Computed values

Compound	System	Functional	Remark	Result
(101)-oriented alpha-cristobalite SiO2 with 4.9 Q3 Si-OH surface sites per nm²	band of the Si-O stretch of O bonded to Mo and Si (mixed with the bend of OH bonded to Si; one mode per cell) at the reacting site before the step O-Mo(NMe2)3* → O-MoH(NMe2)2* + MeN=CH2 (earlier: Mo(NMe2)4 binds at O-H and loses NMe2 as HNMe2), 1.6 nm² supercell	rev-vdW-DF2	-	mean length of the stretching bonds 1.610 Å
adsorbate-free Mo(110)	band of the Si-C stretch of CH3 bonded to Si (one mode per cell) at the reacting site before the step F* + SiMe3* → SiMe3F (earlier: SiMe3F dissociates at its bond to F), 1.1 nm² supercell	rev-vdW-DF2	-	mean length of the stretching bonds 1.905 Å
bare Al(111)	band of the Ru-C stretch of CH2 bonded to C and Ru (mixed with the skeletal bend at C bonded to three C and Ru; the lower in wavenumber of 2 such; one mode per cell) at the reacting site after the step Ru(dmbd)(CO)3 → Ru(dmbd)(CO)2* + CO* (dmbd = 2,3-dimethylbutadiene), 1.1 nm² cell	rev-vdW-DF2	the product may have lower forms	mean length of the stretching bonds 2.272 Å
adsorbate-free Si(001)-(2x1)	band of the antisymmetric Ge-Si stretch of Si bonded to two Cl and two Ge (mixed with the skeletal bend at Si bonded to two Cl and two Ge; one mode per cell) at the reacting site after the step SiCl2(g) → SiCl2* (at neighbouring atoms of two dimers in one row (bare Ge and bare Ge)), 2.4 nm² supercell	rev-vdW-DF2	the product may have lower forms	mean length of the stretching bonds 2.482 Å
β-Si3N4(0001) with 6.0 NH2 and 6.0 NH per nm²	band of the symmetric N-H stretch of hydrogen-bonded NH2 bonded to Si (one mode per cell) at the reacting site after the step N-H* + Si(nPr)(OMe)3 → N-Si(nPr)(OMe)2* + MeOH, 1.5 nm² cell	DFT (PBEsol)	the product may have lower forms	mean length of the stretching bonds 1.026 Å
adsorbate-free Ir(111)	band of the antisymmetric N-C stretch of CH3 bonded to N (mixed with the rock of CH3 bonded to N; the lower in wavenumber of 2 such; one mode per cell) at the reacting site after the step SiMe3* → SiMe2* + Me* (earlier: SiMe3(NMe2) dissociates at its bond to NMe2), 1.0 nm² supercell	DFT (PBEsol)	the product may have lower forms	mean length of the stretching bonds 1.463 Å
hydroxylated m-HfO2(-111) (2.3 terminal OH and 2.3 μ-OH per nm²)	band of the Si-O stretch of O bonded to Hf and Si (one mode per cell) at the reacting site after the step O-H* + Si(nPr)Cl3 → O-Si(nPr)Cl2* + HCl, 1.3 nm² supercell	rev-vdW-DF2	the product may have lower forms	mean length of the stretching bonds 1.657 Å
amorphous InGaZnO4 with no adsorbates	band of the symmetric C-H stretch of CH3 bonded to Al (the lower in wavenumber of 2 such; one mode per cell) at the reacting site before the step AlMe2* → AlMe* + Me* (earlier: AlMe3 monomer dissociates at its bond to Me), 1.2 nm² supercell	DFT (PBEsol)	one small patch, and a learned potential made the glass	mean length of the stretching bonds 1.110 Å
hydroxylated alpha-Al2O3 (0001) carrying 15.3 × 10¹⁴ bridging OH/cm²	band of the Si-O stretch of O bonded to two Al and Si (one mode per cell) at the reacting site after the step O-H* + SiMe2(NMe2)2 → O-SiMe2(NMe2)* + HNMe2, 1.4 nm² supercell	rev-vdW-DF2	the product may have lower forms	mean length of the stretching bonds 1.657 Å
OH/H-terminated Ge(100)-(2×1) (one of each per dimer, all OH on the same side of the dimer row)	band of the antisymmetric Si-C stretch of CH3 bonded to Si (mixed with the rock of CH3 bonded to Si; one mode per cell) at the reacting site after the step O-H* + SiMe3(NMe2) → O-SiMe3* + HNMe2, 1.3 nm² supercell	DFT (PBEsol)	the product may have lower forms	mean length of the stretching bonds 1.867 Å
adsorbate-free Ru(0001)	band of the antisymmetric C-H stretch of CH3 bonded to three Ru (2 modes per cell) at the reacting site after the step SiMe3* → SiMe2* + Me* (earlier: SiMe3(NMe2) dissociates at its bond to NMe2), 1.0 nm² supercell	r2SCAN+rVV10	the product may have lower forms	mean length of the stretching bonds 1.115 Å; Cartesian force constant between the bond's two atoms (along the bond) 25.0 eV/Å²